crystal & symmetry & case & functional & remark & result \\
\hline
rhodium silicide (Rh$_2$Si) & Pnma & (100) surface, outer planes as cut: Rh/Rh/Si/Si at depths of 0.0/0.7/1.1/1.4 Å, axes: 5.5 × 3.9 × 7.4 Å & RPBE//rev-vdW-DF2 & not checked against measurements & work function 4.32 eV \\
acetic acid adsorbed on chlorinated monoclinic HfO2(-111), with 2.3 terminal Cl and 6.9 bridging Cl per nm² & - & 0.76 intact molecules per nm² & rev-vdW-DF2//r²SCAN+rVV10 & not checked against measurements & adsorption energy (negative if bound) -0.55 eV \\